Simulation summary

crystal	symmetry	case	functional	result
Pd3In	Pm-3m	+0.8% [111] uniaxial strain	GGA-PBEsol	volume 15.7 Å³ per atom
CuVF6	R-3	-	GAM	volume 13.4 Å³ per atom
ZrTa2Fe3	P4/mmm	-	GGA-PBEsol	polycrystalline shear wave velocity 2.331 km/s; Debye temperature from elastic constants 321.3 K
Rh4Zn3As	I4/mmm	-	r²SCAN	mass density 10.55 g/cc; mean nearest-neighbor separation 2.571 angstrom; lattice constant a 4.234 angstrom; unit-cell edge length c 11.98 angstrom; mean bond length between the As site and its 8 nearest neighbours 2.564 angstrom
ordered Mg0.25Cd0.75Te	Pm-3m	-	rSCAN	density of states within about 0.2 eV of the Fermi energy 0.419 states/eV per atom
VMo3S7Se	P3m1	-	LDA	density of states within about 0.4 eV of the Fermi energy 0.194 states/eV per atom; spin polarization ratio near the Fermi energy -8.99 %; maximum site-projected spin moment 0.570 μ_B
Mg4RhPd2Ag	R-3m	biaxial ε∥ = +1.5%, (11-20) plane	GGA-PBEsol	volume 16.0 Å³ per atom
Mg2In2S3Te2	P-3m1	-	BEEF-vdW	CBM effective mass 0.35 m_0